Computed values

Cr3MgK4O12 [P-3] by DFT-r2SCAN → computed band gap 3.16 eV